Computed values

Compound  Space group  lab value  Theory  Result
F1 I1 Pb1  P4/nmm, no. 129  -  r2SCAN+rVV10  lowest optical vibration at Γ 41 cm⁻¹; highest vibration at Γ, with the longitudinal shift 334 cm⁻¹; mean frequency of the polar vibrations 49 cm⁻¹
Ba1 K1 P1  F-43m, no. 216  -  at 0 K, r2SCAN  largest clamped Pockels coefficient r 11.43 pm/V; clamped n³r in the best direction 144.4 pm/V; largest clamped n³r over the permittivity along the field 14.60 pm/V
Cl2 Se2 Th1  C2/m, no. 12  -  r2SCAN+rVV10  density-of-states mass of the electrons 2.01 mₑ; electron mass in the lightest direction 0.17 mₑ; electron mass in the heaviest direction 25.05 mₑ; electrons' distance to the next band at their edge 0.88 eV; density-of-states mass of the holes 5.07 mₑ; hole mass in the lightest direction 0.60 mₑ
Fe1 O4 Ru1 Sr2  I4/mmm, no. 139  -  r²SCAN  net moment 0.00 μB/atom
F6 Ni1 Zn1  R-3, no. 148  -  r2SCAN+U  lattice thermal conductivity in its worst direction at 300 K by the Boltzmann equation in r2SCAN 5.73 W/(m K); ratio of the best direction's lattice thermal conductivity to the worst's at 300 K by the Boltzmann equation in r2SCAN 1.39; mean width of the phonons, as a share of their frequency, in r2SCAN at 300 K 2.6 %; lattice thermal conductivity in its best direction at 300 K by the Boltzmann equation in r2SCAN 7.97 W/(m K); free path beyond which half of the heat is carried at 300 K by the Boltzmann equation in r2SCAN 23.7 nm; mean lattice thermal conductivity with one isotope of each element at 300 K by the Boltzmann equation in r2SCAN 6.52 W/(m K)
ZnNi3O6  R3  -  r2SCAN+U  net moment 0.20 μB/atom
La1 Si2 Tc4  Cmmm, no. 65  -  anisotropic Eliashberg theory in PBEsol  superconducting temperature by anisotropic Eliashberg theory 6.1 K
N3 Na1  Pmmn, no. 59  N3 Na1 (R-3m): static permittivity 6.4  HSE06  static permittivity 6.2
Cs2Pb2O3  R3m  -  r²SCAN  net moment 0.00 μB/atom
Rh1 Ru1 Sb2  P21/m, no. 11  -  r²SCAN  volume 18.6 Å³/atom
La1 Pd2 Si6 Th1  P4mm, no. 99  -  r²SCAN  net moment 0.00 μB/atom
Ba1 In2 Pd1  Cmcm, no. 63  -  r²SCAN  width of the hyperbolic range of photon energy 0.00 eV; chroma C* 0.00; lightness L* 76; redness a* 0.00; yellowness b* 0.00; least plasma energy over polarisations 3.69 eV